{"compound": "amorphous oxide of Ga and Zn in the atomic ratio 1:5", "system": "Zn atom (neighbours O at 1.86, 1.90 and 1.99 Å; nearest metal Zn at 2.85 Å; 2.22 Å from the defect) at an O vacancy (charge +2; the missing O was bonded to 1 Ga and 3 Zn; nearest metals Zn at 2.2 Å, Zn at 2.4 Å, Zn at 2.8 Å, Ga at 2.9 Å and Ga at 3.1 Å)", "method": "r²SCAN", "remark": "not checked against measurements; a learned potential made the glass; includes a lasting rearrangement of the glass; without the cell's charged background, about 0.2 eV higher per unit of positive charge; with the core hole its sign may differ", "initial-state Zn 1s binding-energy shift (relative to its element's mean in the defect-free film) [eV]": 1.44, "initial-state Zn 1s binding-energy shift (relative to the same atom without the defect) [eV]": 0.84}
{"compound": "amorphous oxide of In and Zn in the atomic ratio 1:5", "system": "Zn atom (bonded to 4 O; 3.39 Å from the defect) at an O vacancy holding one H (charge +1; as H on metal; the missing O was bonded to 2 In and 2 Zn; nearest metals Zn at 2.0 Å, Zn at 2.0 Å, In at 2.2 Å, In at 2.9 Å and Zn at 3.2 Å)", "method": "r²SCAN", "remark": "not checked against measurements; a learned potential made the glass; without the cell's charged background, about 0.2 eV higher per unit of positive charge; with the core hole its sign may differ", "initial-state Zn 1s binding-energy shift (relative to its element's mean in the defect-free film) [eV]": -0.11, "initial-state Zn 1s binding-energy shift (relative to the same atom without the defect) [eV]": 0.00}
{"compound": "amorphous Ga-Zn oxide (Ga:Zn = 1:1)", "system": "Zn atom (bonded to 4 O; 2.90 Å from the defect) at interstitial H (charge -1; as H on metal; nearest metals Zn at 1.7 Å, Ga at 1.8 Å, Zn at 2.6 Å, Ga at 2.7 Å and Zn at 2.7 Å)", "method": "r²SCAN", "remark": "not checked against measurements; a learned potential made the glass; usually not the lowest form at this charge; without the cell's charged background, about 0.2 eV higher per unit of positive charge; with the core hole its sign may differ", "initial-state Zn 1s binding-energy shift (relative to its element's mean in the defect-free film) [eV]": -0.24, "initial-state Zn 1s binding-energy shift (relative to the same atom without the defect) [eV]": -0.30}
{"compound": "amorphous In-Ga-Zn-O (In:Ga:Zn = 1:3:2)", "system": "Zn atom (bonded to 4 O; 3.92 Å from the defect) at interstitial H (charge -1; as H on metal; nearest metals In at 1.9 Å, Ga at 1.9 Å, Zn at 2.0 Å, Ga at 3.1 Å and Ga at 3.3 Å)", "method": "r²SCAN", "remark": "not checked against measurements; a learned potential made the glass; usually not the lowest form at this charge; without the cell's charged background, about 0.2 eV higher per unit of positive charge; with the core hole its sign may differ", "initial-state Zn 1s binding-energy shift (relative to its element's mean in the defect-free film) [eV]": -0.14, "initial-state Zn 1s binding-energy shift (relative to the same atom without the defect) [eV]": 0.09}
{"compound": "amorphous oxide of In and Zn in the atomic ratio 2:1", "system": "Zn atom (bonded to 4 O; 3.16 Å from the defect) at interstitial H (charge +1; as a hydroxyl; nearest metals Zn at 2.4 Å, Zn at 2.5 Å, Zn at 2.5 Å, In at 2.8 Å and Zn at 2.9 Å)", "method": "r²SCAN", "remark": "not checked against measurements; a learned potential made the glass; without the cell's charged background, about 0.2 eV higher per unit of positive charge; with the core hole its sign may differ", "initial-state Zn 1s binding-energy shift (relative to its element's mean in the defect-free film) [eV]": 0.41, "initial-state Zn 1s binding-energy shift (relative to the same atom without the defect) [eV]": 0.07}
{"compound": "amorphous In-Ga-Zn oxide (In:Ga:Zn = 2:1:3)", "system": "Zn atom (neighbours O at 1.88, 1.93 and 2.03 Å; H at 1.66 Å; nearest metal Zn at 2.66 Å; 1.66 Å from the defect) at interstitial H (charge -1; as H on metal; nearest metals Zn at 1.7 Å, Zn at 1.8 Å, Zn at 1.9 Å, Ga at 3.5 Å and In at 3.5 Å)", "method": "r²SCAN", "remark": "not checked against measurements; a learned potential made the glass; usually not the lowest form at this charge; includes a lasting rearrangement of the glass; without the cell's charged background, about 0.2 eV higher per unit of positive charge; with the core hole its sign may differ", "initial-state Zn 1s binding-energy shift (relative to its element's mean in the defect-free film) [eV]": 0.07, "initial-state Zn 1s binding-energy shift (relative to the same atom without the defect) [eV]": 0.17}
{"compound": "amorphous oxide of In and Zn in the atomic ratio 1:3", "system": "Zn atom (bonded to 4 O; 3.68 Å from the defect) at an O vacancy (charge +2; the missing O was bonded to 2 In and 1 Zn; nearest metals In at 2.4 Å, In at 2.4 Å, Zn at 2.7 Å, Zn at 3.0 Å and Zn at 3.4 Å)", "method": "r²SCAN", "remark": "not checked against measurements; a learned potential made the glass; without the cell's charged background, about 0.2 eV higher per unit of positive charge; with the core hole its sign may differ", "initial-state Zn 1s binding-energy shift (relative to its element's mean in the defect-free film) [eV]": -0.24, "initial-state Zn 1s binding-energy shift (relative to the same atom without the defect) [eV]": -0.09}
{"compound": "amorphous oxide of In and Zn in the atomic ratio 1:2", "system": "Zn atom (bonded to 3 O; to 4 O without the defect; 1.70 Å from the defect) at an O vacancy (charge 0; the missing O was bonded to 3 Zn; nearest metals Zn at 1.5 Å, Zn at 1.7 Å, Zn at 1.7 Å, Zn at 2.9 Å and Zn at 3.2 Å)", "method": "r²SCAN", "remark": "not checked against measurements; a learned potential made the glass; with the core hole its sign may differ", "initial-state Zn 1s binding-energy shift (relative to its element's mean in the defect-free film) [eV]": 0.88, "initial-state Zn 1s binding-energy shift (relative to the same atom without the defect) [eV]": 0.79}
{"compound": "amorphous Ga-Zn oxide (Ga:Zn = 2:1)", "system": "Zn atom (bonded to 4 O; 3.70 Å from the defect) at interstitial H (charge +1; as a hydroxyl; nearest metals Zn at 2.4 Å, Ga at 2.4 Å, Ga at 2.6 Å, Zn at 2.6 Å and Ga at 2.8 Å)", "method": "r²SCAN", "remark": "not checked against measurements; a learned potential made the glass; includes a lasting rearrangement of the glass; without the cell's charged background, about 0.2 eV higher per unit of positive charge; with the core hole its sign may differ", "initial-state Zn 1s binding-energy shift (relative to its element's mean in the defect-free film) [eV]": 0.06, "initial-state Zn 1s binding-energy shift (relative to the same atom without the defect) [eV]": -0.09}
{"compound": "amorphous In-Ga-Zn-O (In:Ga:Zn = 4:1:1)", "system": "Zn atom (neighbours O at 1.87, 2.00, 2.04 and 2.15 Å; nearest metal In at 3.11 Å; 2.43 Å from the defect) at interstitial H (charge +1; as a hydroxyl; nearest metals Zn at 2.4 Å, Zn at 2.5 Å, In at 2.6 Å, Ga at 2.6 Å and Ga at 2.8 Å)", "method": "r²SCAN", "remark": "not checked against measurements; a learned potential made the glass; without the cell's charged background, about 0.2 eV higher per unit of positive charge; with the core hole its sign may differ", "initial-state Zn 1s binding-energy shift (relative to its element's mean in the defect-free film) [eV]": 0.30, "initial-state Zn 1s binding-energy shift (relative to the same atom without the defect) [eV]": 0.50}
{"compound": "amorphous InGaZnO4 of low density (5.24 g/cm³)", "system": "Zn atom (bonded to 3 O and 1 H; to 4 O without the defect; 1.69 Å from the defect) at an O vacancy with one H 2.4 Å away (charge -1; as H on metal; the missing O was bonded to 1 Ga and 2 Zn; the metals nearest to the vacant site are Zn at 1.5 Å, Ga at 1.6 Å, Zn at 1.6 Å, Zn at 3.5 Å and Ga at 3.6 Å)", "method": "r²SCAN", "remark": "not checked against measurements; a learned potential made the glass; metals trap two of the electrons, and in HSE06 such forms are almost never as stable as charge +1; without the cell's charged background, about 0.2 eV higher per unit of positive charge; with the core hole its sign may differ", "initial-state Zn 1s binding-energy shift (relative to its element's mean in the defect-free film) [eV]": 0.02, "initial-state Zn 1s binding-energy shift (relative to the same atom without the defect) [eV]": 0.10}
{"compound": "amorphous In-Ga-Zn-O (In:Ga:Zn = 1:1:2)", "system": "Zn atom (bonded to 4 O; 3.22 Å from the defect) at an O vacancy with one H 3.1 Å away (charge -1; as H on metal; the missing O was bonded to 1 In, 1 Ga and 2 Zn; the metals nearest to the vacant site are In at 1.7 Å, In at 2.1 Å, Zn at 2.2 Å, Ga at 2.7 Å and Zn at 3.2 Å)", "method": "r²SCAN", "remark": "not checked against measurements; a learned potential made the glass; metals trap two of the electrons, and in HSE06 such forms are almost never as stable as charge +1; includes a lasting rearrangement of the glass; without the cell's charged background, about 0.2 eV higher per unit of positive charge; with the core hole its sign may differ", "initial-state Zn 1s binding-energy shift (relative to its element's mean in the defect-free film) [eV]": -0.20, "initial-state Zn 1s binding-energy shift (relative to the same atom without the defect) [eV]": -0.05}